Computed values

At the BEEF-vdW level, the (100) surface of Ti5Si (space group Cmmm) (5.9 Å film) shows a density of states within about 0.2 eV of the Fermi level of 1.261 states/eV per atom.